First-principles data

At the PBE level, SnPtS2Se2 (P3m1) (+1.12% shear strain between [11-20] and [0001]) shows a calculated bandgap energy of 0.00 eV.
According to PBEsol, CaRuO2Te (P4/mmm) has a calculated bandgap energy of 0.00 eV.
At the WC level, a sheet of manganese diiodide (with the lattice vectors of CrI$_{2}$) shows a calculated bandgap energy of 0.90 eV.
At the GLLB-SC level, ordered W$_{0.5}$Mo$_{0.5}$O$_{3}$ (Pm) (+2.4% uniaxial deformation along [010]) shows a calculated bandgap energy of 2.63 eV.
According to PBE0, orthorhombic perovskite lanthanum orthochromite (with the lattice vectors of YCrO$_{3}$) has a calculated bandgap energy of 4.29 eV. Measurements on unstrained LaCrO3 (Pnma) find a band gap of 3.21 eV (powder).
At the r2SCAN level, S1 Se1 Sn4 Te2 (Pm) (using the Ge₄SSeTe₂ cell parameters) shows a calculated bandgap energy of 0.00 eV.
According to PBEsol, CsRbPdBr5F (Imm2) has a calculated bandgap energy of 0.53 eV.
At the HSEsol level, cubic calcium titanium trioxide (Pm-3m) ((001) plane strained biaxially by -1%) shows a calculated bandgap energy of 3.28 eV. As measured, unstrained CaTiO3 (Pnma) has a band gap of 3.5 eV (approximate value).
According to PBE, tantalum(III) nitride (P6$_{3}$mc) has a calculated bandgap energy of 0.00 eV. Experiment gives TaN (ε, hexagonal B35) a band gap of 0 eV (a metal, no gap).
According to rSCAN, Sn$_{2}$WZrS$_{4}$ (P-6m2) ((0001) plane strained biaxially by +2.25%, remaining dimensions unchanged) has a calculated bandgap energy of 0.00 eV.
At the optB88-vdW level, GaIn$_{3}$Te$_{2}$Se$_{2}$ (F222) ((010) plane strained biaxially by +1.5%, remaining dimensions unchanged) (remark: doubtful: the gap is so narrow that the bands may be crossed or inverted) shows a calculated bandgap energy of 0.08 eV.
According to PBE, Ge2SbScS5 (P3m1) has a calculated bandgap energy of 0.77 eV.